Computed values

1. α-cristobalite SiO2(101) surface with 4.9 single silanol groups per nm², band of the O-H stretch of hydrogen-bonded OH bonded to Si (one mode per cell) at the reacting site after the step O-SiMe3* + ZrCl4 → O-ZrCl3* + SiMe3Cl (earlier: SiMe3(NMe2) binds at O-H and loses NMe2 as HNMe2), supercell cross-section 1.6 nm²: r²SCAN+rVV10 (remark: such values missed their lab check in r2SCAN+rVV10; the product may have lower forms; rough for a hydrogen-bonded group) anharmonicity-corrected wavenumber (Morse model) 3405 cm-1
2. bare m-HfO2(-111) surface, etch step *HfCl + HCl(g) → *HfCl-Cl + H (on 1 O), where Cl is shared with Hf (HCl splitting its H-Cl bond; once the site has reacted with 1 HCl), 1.31 nm^2 surface supercell: RPBE//r²SCAN+rVV10 (remark: not checked against measurements; a higher saddle may lie on the way; a lower path may exist; other bonds change too; the product isn't quite the equation's; the saddle covers only a later part of the step; the saddle covers only part of the step) activation barrier in the reverse direction 0.45 eV
3. NO(ads) on Ru(0001) at a preadsorbed hfac coverage of 1.3 nm⁻², 1.59 nm² cell, hfac: hexafluoroacetylacetonate: rev-vdW-DF2 d(N_ads–Ru_surf), shortest 2.03 angstrom, intra-adsorbate N–O bond length 1.23 angstrom